1. K6ZnTe4 (P63mc), +1% biaxial strain in the (0001) plane: PET-MAD-S 1.6 (machine-learned potential) energy relative to the unstrained cell 0.605 meV/atom, mean in-plane stress, positive in tension 0.273 GPa
2. LaYSc2O6 (P-3m1), -0.5% biaxial strain in the (0001) plane: LAK calculated smallest direct gap 3.772 eV
3. In$_{2}$AlAs$_{3}$ (Cc), (010) in-plane biaxial strain of +2%, no out-of-plane cell relaxation: PET-OMAD-S (machine-learned potential) energy relative to the unstrained cell 8.589 meV/atom, mean in-plane stress, positive in tension 2.502 GPa
4. W$_{4}$FeNiB$_{4}$ (C2/m), biaxially strained by -3% in the (100) plane: PBEsol calculated band gap 0.0 eV
5. NaOH (Pbcm): HSE06@PBE calculated smallest direct gap 5.214 eV
6. MgZnPI, nanosheet, uniaxial strain of +1% in the sheet plane, transverse to the shortest primitive vector: HSE06@PBE (remark: doubtful) ionization potential 3.7 eV
7. Fe$_{2}$PtCo (I4/mmm): PET-OMat-S (machine-learned potential) volume 12 Å³/atom
8. HgCd$_{2}$Zn$_{2}$S$_{5}$ (R3m), biaxially strained by +3% in the (0001) plane: PBE electron effective mass 0.09 m_e
9. GeSi$_{3}$C$_{6}$ (R3m): rev-vdW-DF2 lattice constant a 2.816 Å, lattice constant c 44.40 Å, density 3.740 g/cm³, mean distance to the nearest neighbour 1.744 Å, shortest distance from Si to its first shell of neighbours 1.819 Å, longest distance from Si to its first shell of neighbours 2.386 Å
10. SiGe (P6$_{3}$/mmc): PBE formation energy 0.4 eV/atom
11. GaAlO$_{3}$ (Cm): PBEsol volume 10 Å³/atom
12. TaSn$_{3}$Se$_{8}$, nanosheet: PBEsol work function 5.6 eV